Relaxed structures from a DFT study of the reaction SiH4* → SiH3* + H* on Si-terminated tetragonal MoSi2(112) precovered with 3.6 (Cp) per nm²

They can include metastable forms and reference structures, such as a clean host or a free molecule. Learned potentials proposed many of the starting structures, and made any amorphous part.

A slab (C30H30Mo32Si80), relaxed in rev-vdW-DF2 with the first 64 atoms held:
172
Lattice="12.8556 0 0 -0.0108 12.8556 0 0 0 27.5" pbc="T T F"
Si 0.033 0.033 6
Si 6.461 0.033 6
Si 3.244 3.247 6
Si 9.672 3.247 6
Si 0.028 6.461 6
Si 6.456 6.461 6
Si 3.239 9.675 6
Si 9.667 9.675 6
Si 4.03 0.817 6.673
Si 10.458 0.817 6.673
Si 0.814 4.031 6.673
Si 7.242 4.031 6.673
Si 4.025 7.245 6.673
Si 10.453 7.245 6.673
Si 0.808 10.459 6.673
Si 7.236 10.459 6.673
Mo 1.63 1.631 7.321
Mo 8.058 1.631 7.321
Mo 4.841 4.845 7.321
Mo 11.269 4.845 7.321
Mo 1.624 8.059 7.321
Mo 8.052 8.059 7.321
Mo 4.836 11.273 7.321
Mo 11.263 11.273 7.321
Si 5.657 2.445 7.968
Si 12.085 2.445 7.968
Si 2.44 5.659 7.968
Si 8.868 5.659 7.968
Si 5.652 8.873 7.968
Si 12.079 8.873 7.968
Si 2.435 12.087 7.968
Si 8.863 12.087 7.968
Si 0.015 0.015 8.641
Si 6.443 0.015 8.641
Si 3.226 3.229 8.641
Si 9.654 3.229 8.641
Si 0.01 6.443 8.641
Si 6.438 6.443 8.641
Si 3.221 9.657 8.641
Si 9.649 9.657 8.641
Mo 4.042 0.829 9.289
Mo 10.47 0.829 9.289
Mo 0.826 4.043 9.289
Mo 7.253 4.043 9.289
Mo 4.037 7.257 9.289
Mo 10.465 7.257 9.289
Mo 0.82 10.471 9.289
Mo 7.248 10.471 9.289
Si 1.642 1.643 9.937
Si 8.069 1.643 9.937
Si 4.853 4.857 9.937
Si 11.281 4.857 9.937
Si 1.636 8.071 9.937
Si 8.064 8.071 9.937
Si 4.847 11.285 9.937
Si 11.275 11.285 9.937
Si 5.639 2.427 10.609
Si 12.066 2.427 10.609
Si 2.422 5.641 10.609
Si 8.85 5.641 10.609
Si 5.633 8.855 10.609
Si 12.061 8.855 10.609
Si 2.417 12.069 10.609
Si 8.845 12.069 10.609
Mo 6.447 0.013 11.244
Mo 3.224 3.229 11.249
Mo 0.018 0.02 11.254
Mo 9.662 3.226 11.257
Mo 0.008 6.448 11.258
Mo 6.435 6.436 11.257
Mo 3.219 9.659 11.258
Mo 9.65 9.658 11.268
Si 4.027 0.809 11.835
Si 0.816 4.02 11.84
Si 10.447 0.818 11.87
Si 7.225 4.037 11.865
Si 4.015 7.239 11.861
Si 10.452 7.249 11.876
Si 0.813 10.446 11.875
Si 7.231 10.455 11.869
Si 1.632 1.632 12.72
Si 11.252 4.862 12.711
Si 4.85 11.254 12.747
Si 11.26 11.262 12.727
Si 8.071 1.63 12.755
Si 4.855 4.841 12.789
Si 1.642 8.062 12.789
Si 8.048 8.061 12.758
Mo 5.63 2.399 13.126
Mo 2.407 5.622 13.136
Mo 8.841 5.631 13.137
Mo 5.62 8.834 13.121
Mo 2.405 12.058 13.15
Mo 8.843 12.06 13.146
Mo 12.049 2.412 13.158
Mo 12.058 8.862 13.16
Si 0.032 0.013 13.819
Si 6.494 0.013 13.83
Si 9.718 3.244 13.843
Si 3.244 3.256 13.854
Si 6.495 6.445 13.856
Si -0.006 6.503 13.853
Si 3.255 9.667 13.874
Si 9.661 9.691 13.873
Si 4.009 0.794 14.278
Si 0.699 4.063 14.283
Si 7.386 3.761 14.443
Si 10.528 0.657 14.495
Si 4.082 7.106 14.453
Si 10.363 7.265 14.472
Si 7.173 10.408 14.466
Si 0.79 10.453 14.513
C 7.008 3.697 16.349
H 5.999 4.147 16.283
H 1.522 6.85 16.328
H 5.664 10.722 16.255
C 10.433 0.93 16.412
C 3.801 7.014 16.421
C 10.304 7.245 16.421
C 6.726 10.422 16.369
H 1.221 0.185 16.47
H 9.371 1.245 16.493
H 6.354 1.521 16.549
H 6.464 8.166 16.527
C 0.996 10.773 16.466
H 11.421 2.972 16.642
H 10.604 4.992 16.599
C 2.466 6.405 16.636
H 9.214 7.321 16.585
H 3.94 8.058 16.732
C 1.657 12.075 16.697
H 12.815 10.678 16.822
C 6.972 2.331 16.934
C 10.945 5.986 16.882
C 11.36 1.94 16.982
C 4.738 6.034 17.007
H 1.77 8.718 17.027
C 6.902 9.066 16.953
H 10.851 9.376 16.988
C 1.967 9.782 16.974
H 10.19 11.609 17.035
H 8.194 5.491 17.087
H 5.809 6.193 17.109
C 11.08 8.316 17.085
H 7.59 12.384 17.131
C 7.938 4.443 17.224
C 2.627 5.171 17.199
C 2.902 11.857 17.22
C 10.713 12.55 17.188
C 7.501 11.308 17.266
H 1.833 4.458 17.424
C 4.034 4.942 17.439
C 3.096 10.435 17.393
H 3.635 12.624 17.474
C 11.995 6.303 17.693
C 12.074 7.747 17.826
H 3.988 9.974 17.819
H 4.453 4.054 17.913
C 12.095 1.359 17.97
C 7.802 2.299 18.017
C 7.71 9.16 18.045
C 11.686 12.823 18.101
C 8.415 3.603 18.186
H 12.671 5.596 18.174
C 8.081 10.55 18.24
H 12.81 8.277 18.429
H 0.008 1.846 18.572
H 7.989 1.437 18.659
H 8.044 8.333 18.673
H 12.119 12.117 18.81
H 9.144 3.857 18.956
H 8.733 10.916 19.033
